Computed values

orthorhombic Cs2BaSiO4 (Cmce, orthorhombic) / HSE06 / calculated E_gap 4.99 eV
tetragonal CsGdOs4Si2As2 (P4/mmm, tetragonal) / r2SCAN / heat of formation -0.49 eV atom⁻¹